Simulation summary

## α-cristobalite SiO2(101) with a single-silanol density of 4.9 nm⁻², band of the Hf-O stretch of O bonded to Hf and Zr (mixed with the Zr-O stretch of O bonded to Hf and Zr; one mode per cell) at the reacting site after the step Zr-O-H* + HfCl4 → Zr-O-HfCl3* + HCl (earlier: ZrCl4 binds at O-H and loses Cl as HCl, then H2O replaces the grafted group's Cl with OH, releasing HCl (three times)), 1.6 nm² cell
GGA-PBEsol results
remark: such values missed their lab check in r2SCAN+rVV10; the product may have lower forms; less sure, as it couples to atoms that were held
harmonic frequency: 614 1/cm

## hydroxylated m-HfO2(-111) (2.3 terminal OH and 2.3 μ-OH per nm²), band of the skeletal bend at Si bonded to C, two Cl and two O (one mode per cell) at the reacting site after the step O-H* + Si(nPr)Cl3 → O-Si(nPr)Cl2* + HCl, 1.3 nm² cell
GGA-PBEsol results
remark: such values missed their lab check in r2SCAN+rVV10; the product may have lower forms
harmonic frequency: 401 1/cm

## β-Si3N4(0001) with NH2 and NH coverages of 6.0 and 6.0 nm⁻², band of the symmetric C-H stretch of CH2 bonded to two C (one mode per cell) at the reacting site after the step N-H* + Si(nPr)(OMe)3 → N-Si(nPr)(OMe)2* + MeOH, 1.5 nm² cell
rev-vdW-DF2 results
remark: such values missed their lab check in r2SCAN+rVV10; the product may have lower forms
harmonic frequency: 2934 1/cm

## H/Si(100)-(2×1) at 1 ML coverage (one H on each dimerized Si), band of the scissor of BH2 bonded to B (one mode per cell) at the reacting site after the step Si-H* + B2H6 → Si-B2H5* + H2, 1.2 nm² cell
rev-vdW-DF2 results
remark: the product may have lower forms
harmonic frequency: 1137 1/cm